r2SCAN ΔSCF on r2SCAN+rVV10 geometries gives a surface Al atom (bonded to 5 O, and to Cl of the adsorbate; 1.7 Å below the adsorbate-free surface's top heavy atom; one of 2 alike) beside intact adsorbed HfCl4 on hydroxylated α-Al2O3(1-102), with 4.1 terminal OH and 4.1 bridging OH per nm² (coverage 0.82 per nm²) (remark: its lab check passed, but had no case like this; its calibration, in a metal, may not carry over; a bond of the surface opens) a binding energy Eb of the aluminum 2p3/2 level with respect to the vacuum level of the surface without adsorbates (calibrated to one measured line) of 79.04 eV.